DFT (r2SCAN) run on Na₂Te₄O₉ (P-1) finished: high-frequency dielectric constant ε_∞ (r2SCAN) = 3.86
DFT (r2SCAN) run on GaSb₃O₆ (Cc) finished: high-frequency dielectric constant ε_∞ (r2SCAN) = 4.21